formula	space group	functional	remark	energy of mixing ΔE_mix (reference states: Ba2AlBiO6 and Pb2AlBiO6, both in space group Fm-3m) [meV per atom]
BaPbAlBiO6	F-43m	M06-SX	doubtful: it includes the strain energy of another functional's geometry	0.472